| Formula | Space group | System | Functional | Remark | Result |
|---|---|---|---|---|---|
| uncoated rutile-phase SnO2(110) | - | ordered monolayer of the phosphonic acid C2H7O3P (R-PO(OH)2 → RPO3H* + H*, R = ethyl, H* on a surface anion), 3.11 molecules per nm², 2 per cell | rev-vdW-DF2 | this kind of calculation missed its lab check; sensitive to the slab's thickness; such changes were mostly too negative; a proton has passed between the heads, so the equation gives their average form | change in work function on coating (the step in the vacuum level, with no band bending) -1.56 eV |
| surface decomposition of CH3C(CH)O* to CH3CCH* + O* on the Al termination of NiAl(100) | - | - | rev-vdW-DF2 | not checked against measurements | reaction energy (each species adsorbed separately) -0.80 eV |
| bare Co(0001) surface | - | reaction SiH2* → SiH* + H* (further dissociation; following SiH4 → SiH3* + H* and then SiH3* → SiH2* + H*; the grafted Si is bonded to three Co of the surface), 0.84 nm² cell | r²SCAN+rVV10 | - | Bader charge of the reacting Si atom at the transition state 1.17 e; Bader charge of the reacting H atom at the transition state -0.27 e |
| GaN with dual cation substitution by Mg (8.33%) and Hf (8.33%) in the layered-hexagonal (h-BN-type) phase, layers held planar | - | clamped to the wurtzite phase's (0001) plane at +2% biaxial strain, one quasi-random Ga40Mg4Hf4N48 cell | r²SCAN+rVV10 | - | effective coordination number of Ga 3.3; mean bond length of Ga 1.904 Å; effective coordination number of Mg 3.8; mean bond length of Mg 2.038 Å; effective coordination number of Hf 4.2; mean bond length of Hf 2.051 Å |
| the reaction Al(N(CH3)2)2(Me-amd)* → Al(N(CH3)2)(Me-amd)* + N(CH3)2* on Al/Cu-terminated θ-CuAl2(101) | - | Me-amd: N,N'-dimethylacetamidinate | harmonic transition-state theory on RPBE//rev-vdW-DF2 | - | log10 of the forward rate constant in s⁻¹ (200 °C) 12.1; log10 of the forward rate constant in s⁻¹ (300 °C) 12.8; log10 of the forward rate constant in s⁻¹ (400 °C) 13.1; log10 of the backward rate constant in s⁻¹ (300 °C, per site at unit coverages) 2.7; log10 of the reaction probability per collision from the gas (300 °C) -9.6 |
| regular Ga–O bond near the SiO2/GaN interface on the polar faces | - | 0.0 Å into the GaN from interface 1, the Ga face, (0001), of GaN against SiO2, total charge 0, reaction: Ga-O + H2 → Ga-H + H-O | HISS | one path at one site in one model; an end point may not be fully relaxed; not checked against measurements | forward barrier 0.07 eV; reverse barrier 1.07 eV; reaction energy (final less initial state) -1.00 eV |
| initially bare W(110), then modified (added H: 10.6 per nm²) | - | recoil ejection of H from the surface, kick along the outward normal to the H atom, which has 3 H-W bonds to the surface and is outermost, 0.85 nm² cell at 0 K, one trajectory after a recoil of 3.454 eV | r²SCAN molecular dynamics | - | gain in potential energy (at 2.15 fs) 0.56 eV; gain in potential energy (at 4.65 fs) 1.61 eV; gain in potential energy (at 7.95 fs) 2.54 eV; gain in potential energy (at 12.65 fs) 2.95 eV; gain in potential energy (at 18.82 fs) 3.12 eV |
| α-cristobalite SiO2(101) at a hydroxyl coverage of 4.9 nm⁻² (one OH per silanol Si) | - | reaction O-H* + ZnMe2 → O-ZnMe* + CH4 (first ligand exchange), 1.63 nm² cell | HSE06-D3(BJ)//r²SCAN+rVV10 with a ωB97M-V cluster correction | not checked against measurements | adsorption energy before reaction (negative if bound) -0.56 eV; reaction energy (from the separated reactants to the separated products) -1.33 eV; reaction energy (from the separated reactants to the adsorbed products, before desorption) -1.47 eV; desorption energy of the gaseous product 0.15 eV |
| amorphous InGaZnO4 quenched at 3 K/ps | - | In atom (bonded to 6 O; 3.08 Å from the defect) at an O vacancy with one H 2.2 Å away (charge -1; as H on metal; the missing O was bonded to 1 In, 1 Ga and 2 Zn; the metals nearest to the vacant site are Ga at 1.7 Å, Zn at 1.8 Å, Zn at 2.3 Å, In at 2.4 Å and Zn at 2.9 Å) | LAK on r²SCAN geometries | such values missed their lab check, which had only other elements; a learned potential made the glass; metals trap two of the electrons, and in HSE06 such forms are almost never as stable as charge +1 | quadrupole coupling C_Q of ¹¹⁵In 102 MHz |
| rock salt lead selenide | Fm-3m | As replacing Se (AsSe) | DD-RSH-CAM + a hydrogenic model with r²SCAN's band mass | spin-orbit coupling matters here, and is left out; this method missed its lab check | transition level above valence band (0/-1) 0.00 eV; transition level below conduction band (0/-1) 0.54 eV |
| clean NiSi(010) surface (indexed in Pnma with b as the shortest axis) | - | Si atom (bonded to 2 C and 2 Cl) of intact adsorbed SiMe2Cl2, coverage 0.89 per nm² | r²SCAN ΔSCF on r²SCAN+rVV10 geometries | its lab check passed, but had no case like this; the thin slab distorts; the surface is metastable, as it has a lower form; at best metastable, as a reacted form is lower | core-level Si 2p3/2 binding energy (from the Fermi level, calibrated to one measured line) 102.60 eV; core-level Si 2p3/2 binding-energy shift (relative to the substrate's own line) 3.04 eV; initial-state part of the Si 2p3/2 shift (relative to the substrate's own line) 1.42 eV; final-state (screening) part of the Si 2p3/2 shift (relative to the substrate's own line) 1.62 eV |
| amorphous In-Zn mixed oxide with a molar In-to-Zn ratio of 2:1 | - | O atom (bonded to 3 In; 3.79 Å from the defect) at interstitial H (charge -1; as H on metal; nearest metals Zn at 1.6 Å, Zn at 1.8 Å, Zn at 2.9 Å, In at 2.9 Å and In at 3.1 Å) | HSE06 on r²SCAN geometries | such values missed their lab check; a learned potential made the glass; usually not the lowest form at this charge | quadrupole coupling C_Q of ¹⁷O 2.78 MHz |
| tmeda adsorbed on Al-terminated Ni2Al3(10-11) | - | tmeda: tetramethylethylenediamine | RPBE//rev-vdW-DF2 | the same calculation in rev-vdW-DF2 missed its lab check | adsorption energy (negative if bound) -0.18 eV; formation energy (against CH4(g), NH3(g) and H2(g)) 6.97 eV |
| orthorhombic hafnium oxide | Pca2_1 | N–Al complex (NO–AlHf), charge +3, spin 1/2, on the O site with 3 Hf at a mean 2.10 Å, about C1 symmetry, nucleus: Al with 4 O at 1.79 to 1.89 Å, 1 N at 1.95 Å and 2 Hf at 2.89 to 2.91 Å, part of the defect, 1.95 Å from the atom with the most spin | DD-PBE0 on HSE06 geometries | the electron may be partly the host's own; the isotropic part lacks core polarization | isotropic ²⁷Al hyperfine coupling a 32.8 MHz; axial ²⁷Al hyperfine coupling b (A∥ = a + 2b) 5.25 MHz |
| HfZrO4 | Pc | Si on Hf's site next to a vacancy of O, on the O site with 2 Hf + 1 Zr neighbours at a mean 2.11 Å, net spin 1 μB at charge +1 and 0 μB at charge 0, in a metastable form at charge +1 | HSE06 | it has rearranged away from the named sites; one charge is never the lowest (negative U); the host also self-traps holes; such energies were too low in their lab check | vertical emission energy if radiative (hole capture at charge 0) 1.32 eV; vertical photoionization energy (hole release from charge +1) 4.23 eV |
| ZnTe | F-43m | Sc on Zn's site, net spin 0 μB at charge +1 and 1 μB at charge 0 | HSE06 | such values missed their lab check | emission width at 0 K (electron capture at charge +1) 0.13 eV; emission width at 0 K (hole capture at charge 0) 0.13 eV |